| Crystal | Symmetry | Case | experiment | Theory | Result |
|---|---|---|---|---|---|
| ordered Sc0.25Ga0.25Al0.5N | P3m1 | - | - | r²SCAN | lattice parameter a 3.217 Å; c-axis length 10.40 Å; crystallographic density Dx 4.003 g cm⁻³; mean nearest-neighbor separation 1.931 Å; shortest N–neighbor distance in the first coordination shell 1.895 Å; longest N bond length in the first coordination shell 2.159 Å |
| zinc-blende CuBr | - | - | a = 5.7 Å (cF8), density = 5.132 g/cm³ (γ, 289 K, pycnometry) | HSE06 | lattice parameter a 5.730 Å; crystallographic density Dx 5.065 g cm⁻³; mean nearest-neighbor separation 2.481 Å; average bond length from Cu to its 4 closest atoms 2.481 Å |
| InNbO4 | Pnc2 | - | - | r²SCAN | lattice parameter a 5.200 Å; cell length b 4.831 Å; c-axis length 5.807 Å; crystallographic density Dx 6.186 g cm⁻³; mean nearest-neighbor separation 1.941 Å |
| YInSc2Te2 | P4mm | +1.6% biaxial strain in the (001) plane | - | r²SCAN | lattice parameter a 4.502 Å; c-axis length 8.006 Å; crystallographic density Dx 5.617 g cm⁻³; mean nearest-neighbor separation 3.044 Å; shortest In–neighbor distance in the first coordination shell 3.271 Å; longest In bond length in the first coordination shell 4.011 Å |
| PdCu3 | I4/mmm | - | - | r²SCAN | lattice parameter a 3.710 Å; c-axis length 7.202 Å; crystallographic density Dx 9.954 g cm⁻³; mean nearest-neighbor separation 2.585 Å; shortest interatomic distance involving Pd 2.585 Å |
| ordered Sc0.5Al0.5N | R-3m | at 16 GPa | - | r²SCAN | lattice parameter a 2.979 Å; c-axis length 14.49 Å; crystallographic density Dx 4.471 g cm⁻³; mean nearest-neighbor separation 2.073 Å; shortest N–neighbor distance in the first coordination shell 2.042 Å; longest N bond length in the first coordination shell 2.164 Å |
| Ca2Pd3Si | R-3m | - | - | r²SCAN | lattice parameter a 5.601 Å; c-axis length 12.04 Å; crystallographic density Dx 6.511 g cm⁻³; mean nearest-neighbor separation 2.701 Å |
| Al3BP3As | Pmm2 | +1% biaxial strain in the (001) plane | - | r²SCAN | lattice parameter a 3.745 Å; cell length b 7.589 Å; c-axis length 5.295 Å; crystallographic density Dx 2.865 g cm⁻³; mean nearest-neighbor separation 2.216 Å; shortest B–neighbor distance in the first coordination shell 2.020 Å |
| Co2GaGe | Fm-3m | - | - | r²SCAN | lattice parameter a 5.734 Å; crystallographic density Dx 9.166 g cm⁻³; mean nearest-neighbor separation 2.483 Å; shortest Co–neighbor distance in the first coordination shell 2.483 Å; longest Co bond length in the first coordination shell 2.483 Å |
| LaAuO3 | P2_1/m | - | - | r²SCAN | lattice parameter a 3.971 Å; cell length b 6.595 Å; c-axis length 6.221 Å; crystallographic density Dx 8.086 g cm⁻³; mean nearest-neighbor separation 2.083 Å; β (conventional cell) 104.6 deg |
| Sn2O3 | R-3 | - | - | r2SCAN+rVV10 | lattice parameter a 5.314 Å; c-axis length 20.60 Å; crystallographic density Dx 5.644 g cm⁻³; mean nearest-neighbor separation 2.079 Å; average bond length from Sn to its 3 closest atoms 2.103 Å |
| ScAg3As2O8 | C2/m | at 8 GPa | - | HSE06 | lattice parameter a 8.913 Å; cell length b 5.610 Å; c-axis length 7.062 Å; crystallographic density Dx 6.089 g cm⁻³; mean nearest-neighbor separation 1.813 Å; shortest Sc–neighbor distance in the first coordination shell 2.072 Å |
| VCrB2 | Amm2 | at 2.5 GPa | - | r²SCAN | lattice parameter a 2.918 Å; cell length b 2.962 Å; c-axis length 7.871 Å; crystallographic density Dx 6.079 g cm⁻³; mean nearest-neighbor separation 1.975 Å; shortest V–neighbor distance in the first coordination shell 2.183 Å |
| TiSnS3Se | Pm | - | - | rVV10 | lattice parameter a 5.775 Å; cell length b 3.617 Å; c-axis length 6.511 Å; crystallographic density Dx 4.173 g cm⁻³; mean nearest-neighbor separation 2.526 Å; β (conventional cell) 91.00 deg |
| ordered Ba0.5Ca0.5RhGe | P4mm | - | - | r²SCAN | lattice parameter a 4.163 Å; c-axis length 8.516 Å; crystallographic density Dx 5.946 g cm⁻³; mean nearest-neighbor separation 2.717 Å |
| SbI3Br2Cl6 | P-1 | - | - | r2SCAN+D3(BJ) | lattice parameter a 7.194 Å; cell length b 7.336 Å; c-axis length 7.740 Å; crystallographic density Dx 3.621 g cm⁻³; mean nearest-neighbor separation 2.474 Å; shortest Br–neighbor distance in the first coordination shell 2.507 Å |
| Ga2AlN3 | I-4m2 | -0.75% biaxial strain in the (110) plane | - | r²SCAN | lattice parameter a 3.157 Å; c-axis length 13.25 Å; crystallographic density Dx 5.242 g cm⁻³; mean nearest-neighbor separation 1.916 Å; shortest Al–neighbor distance in the first coordination shell 1.890 Å; longest Al bond length in the first coordination shell 1.890 Å |
| SrCuP | P-6m2 | - | - | r²SCAN | lattice parameter a 4.075 Å; c-axis length 4.337 Å; crystallographic density Dx 4.848 g cm⁻³; mean nearest-neighbor separation 2.635 Å |
| ReRh2 | Cmcm | +1% biaxial strain in the (010) plane | - | r²SCAN | lattice parameter a 2.730 Å; cell length b 14.10 Å; c-axis length 4.384 Å; crystallographic density Dx 15.43 g cm⁻³; mean nearest-neighbor separation 2.670 Å; shortest Re–neighbor distance in the first coordination shell 2.675 Å |
| Sn6STe5 | P-3m1 | at 4 GPa | - | r²SCAN | lattice parameter a 4.329 Å; c-axis length 21.19 Å; crystallographic density Dx 6.673 g cm⁻³; mean nearest-neighbor separation 3.045 Å; shortest Te–neighbor distance in the first coordination shell 3.096 Å; longest Te bond length in the first coordination shell 3.100 Å |
| ZrMoS4 | Pm | +3% biaxial strain in the (001) plane | - | r2SCAN+D3(BJ) | lattice parameter a 6.085 Å; cell length b 3.438 Å; c-axis length 6.220 Å; crystallographic density Dx 4.246 g cm⁻³; mean nearest-neighbor separation 2.469 Å; shortest Mo–neighbor distance in the first coordination shell 2.447 Å |
| perovskite KZnF3 | - | - | a = 4.05 Å, density = 4.024 g/cm³ (cubic perovskite, 295 K, X-ray density) | r²SCAN | lattice parameter a 4.046 Å; crystallographic density Dx 4.047 g cm⁻³; mean nearest-neighbor separation 2.191 Å |
| V2Co3 | I4/mmm | - | - | r²SCAN | lattice parameter a 2.539 Å; c-axis length 17.75 Å; crystallographic density Dx 8.092 g cm⁻³; mean nearest-neighbor separation 2.463 Å; shortest V–neighbor distance in the first coordination shell 2.499 Å; longest V bond length in the first coordination shell 2.610 Å |
| VRhSb | F-43m | at 5 GPa | - | r²SCAN | lattice parameter a 5.985 Å; crystallographic density Dx 8.539 g cm⁻³; mean nearest-neighbor separation 2.592 Å; shortest V–neighbor distance in the first coordination shell 2.592 Å; longest V bond length in the first coordination shell 2.592 Å; change in cell volume -2.976 % |